Calculated properties

## lead zirconium oxide (space group Amm2)
GLLB-SC results
harmonic mean of the directional hole effective masses: 0.701 m₀

## CaTlGaN2 (space group Cm)
GGA-PBEsol results
enthalpy of formation: -0.3 eV/atom

## ZrWSiN (space group R3m), at p = 5 GPa
r²SCAN+SOC results
density of states within about 0.2 eV of the Fermi energy: 0.552 states/eV per atom
avg. Fermi velocity vF: 3.754 10⁵ m/s

## zirconium ditelluride, 2D sheet
GGA-PBEsol results
vacuum work function: 4.9 eV

## MgZnO2 (space group C2/c)
rigid-ion Morse (force field) results
atomic volume: 9 Å^3/atom

## ScGaAl2N4 (space group Cm), at p = 5 GPa
SevenNet-l3i5 (machine-learned potential) results
atomic volume: 12 Å^3/atom

## HfZr2TiO8 (space group P2/m)
GGA-PBEsol results
atomic volume: 10 Å^3/atom

## W4S5Se3 (space group P3m1), biaxially strained by -2% in the (0001) plane
PBE+D3(BJ) results
a-axis length: 3.136 Å
lattice parameter c: 24.94 Å
ρ_calc: 8.852 g/cc
⟨dNN⟩: 2.429 Å
shortest W–neighbor distance in the first coordination shell: 2.397 Å
longest W–X distance (X = first-shell neighbor): 2.520 Å

## Mg7La (space group P4/mmm)
SevenNet-l3i5 (machine-learned potential) results
second-order elastic constant C44: 20.31 GPa

## Sb8Se3Te (space group P3m1), biaxially strained by -1.2% in the (0001) plane
GGA-PBE results
remark: doubtful
density of states within about 0.4 eV of the Fermi energy: 0.446 states/eV per atom

## HfZrTiN3 (space group P3m1)
SevenNet-l3i5 (machine-learned potential) results
atomic volume: 11 Å^3/atom

## CoNi6Cu (space group P4/mmm)
MACE-MPA-0 (machine-learned potential) results
lowest zone-centre optic mode frequency (negative when imaginary): 145.2 1/cm

## PbAg2O2 (space group I41/amd)
GGA-PBEsol results
theoretical direct gap Eg,dir: 1.159 eV

## Nb4CN3 (space group Cmm2)
PBE+rVV10L results
density of states within about 0.4 eV of the Fermi energy: 0.340 states/eV per atom

## WSiC2 (space group P3m1), at p = 8 GPa
GGA-PBEsol results
dilatation ΔV/V: -3.090 %

## HfSnS4, 2D sheet, same cell size and shape as TiSnS4
GGA-PBE results
CBM depth below vacuum: 6.2 eV